the reaction cyclo[CCCH2CHCHCHCHCH2]* → cyclo[CCCH2CHCHCHCHCH]* + H* on Al/Ir-terminated IrAl(110)
functional: RPBE//rev-vdW-DF2
activation energy from the adsorbed reactant: 1.72 eV

CH3Cl* dissociation to CH3* + Cl* at the (211) surface of rhodium
functional: rev-vdW-DF2
remark: this method missed its lab check
activation energy from the adsorbed reactant: 0.52 eV
saddle-point energy with respect to the gaseous reactant: -0.35 eV

reaction Me-amd* → CH3NC(CH2)NCH3* + H* on Si-terminated CoSi2(111), Me-amd: N,N'-dimethylacetamidinate
functional: RPBE//rev-vdW-DF2
activation energy from the adsorbed reactant: 1.18 eV

Si-Si bond scission in adsorbed Si2 to give 2 Si* on Mo(110)
functional: rev-vdW-DF2
remark: this method missed its lab check; the saddle is mainly another motion than the bond's breaking
activation energy from the adsorbed reactant: 0.70 eV

reaction Ta((CH3)3CN)(N(CH3)2)(NH)* → Ta((CH3)3CN)(NH)* + N(CH3)2* on N-terminated ε-TaN(10-11)
functional: r2SCAN+rVV10//rev-vdW-DF2
remark: the same calculation in rev-vdW-DF2 missed its lab check; the saddle has no imaginary mode on a rigid slab; the barrier may be too low, as DFT didn't follow the whole path
activation energy from the adsorbed reactant: 1.21 eV

the reaction Cu(hfac)(vtms)* → Cu(vtms)* + hfac* on Al-terminated θ-CuAl2(001) precovered with 5.5 CH3 per nm², 1.83 nm² cell, hfac: hexafluoroacetylacetonate, vtms: vinyltrimethylsilane, SiC5H12
functional: RPBE//rev-vdW-DF2
remark: the surface itself rearranges; the layer rearranges into a higher form than its reference, and a lower one may exist; it may split as it lands; the reactant is unbound in this method, so this means little
activation energy from the adsorbed reactant: 0.03 eV

decomposition of surface-bound CN into carbon and N adatoms on Ir(111)
functional: RPBE//rev-vdW-DF2
activation energy from the adsorbed reactant: 1.68 eV

reaction Ti(CH3CH(CH3)O)2N* → Ti(CH3CH(CH3)O)2* + N* on N/Ti-terminated TiN(100)
functional: optB88-vdW//rev-vdW-DF2
remark: the same calculation in rev-vdW-DF2 missed its lab check
activation energy from the adsorbed reactant: 2.80 eV

WO2F* dissociation to WO2* + F* at the (110) surface of tungsten
functional: optB88-vdW//rev-vdW-DF2
remark: the same calculation in rev-vdW-DF2 missed its lab check
activation energy from the adsorbed reactant: 1.19 eV

the reaction Mo(NH2)F6* → Mo(NH2)F5* + F* on Mo/N-terminated β-Mo2N(001)
functional: optB88-vdW//rev-vdW-DF2
remark: the same calculation in rev-vdW-DF2 missed its lab check; the program warned about an electronic state
activation energy from the adsorbed reactant: 0.12 eV

reaction Ru(dmbd)* → Ru(CH3C(CH)C(CH2)CH3)* + H* on Ru(0001), dmbd: 2,3-dimethylbutadiene
functional: rev-vdW-DF2
remark: this method missed its lab check
activation energy from the adsorbed reactant: 0.38 eV

Al(CH2CHCH2)I2* → AlI2* + CH2CHCH2* on Al/Co-terminated CoAl(110)
functional: RPBE//rev-vdW-DF2
remark: an adsorbate has partly split; close to its periodic image, so may depend on the cell's size; only an estimate, as no saddle converged
activation energy from the adsorbed reactant: 0.49 eV

C6* chain scission to 2 CCC* over Al-terminated RuAl(100), chain-C6: a chain of bare carbon atoms
functional: r2SCAN+rVV10//rev-vdW-DF2
remark: the same calculation in rev-vdW-DF2 missed its lab check
activation energy from the adsorbed reactant: 1.61 eV

dissociation of adsorbed HCN to adsorbed CN and H on Sc/Si-terminated ScSi(010) (unit cell with c < a < b)
functional: rev-vdW-DF2
remark: this method missed its lab check; the program warned about an electronic state
activation energy from the adsorbed reactant: 0.55 eV
saddle-point energy with respect to the gaseous reactant: -1.23 eV

CH3N(C)CH3* dissociation to CH3N(C)CH2* + H* at the (0001) surface of cobalt
functional: rev-vdW-DF2
remark: this method missed its lab check
activation energy from the adsorbed reactant: 1.19 eV

the reaction Ti(cyclo[CCHCHCHCH])(N(CH3)2)3* → Ti(N(CH3)2)3* + cyclo[CCHCHCHCH]* on Al-terminated γ-TiAl(110)
functional: r2SCAN+rVV10//rev-vdW-DF2
remark: the same calculation in rev-vdW-DF2 missed its lab check; the energy of spin polarization is rev-vdW-DF2's; a lower path, on which other bonds change too, may exist; the barrier may be too low, as DFT didn't follow the whole path; the slab's lower magnetic state isn't used
activation energy from the adsorbed reactant: 0.60 eV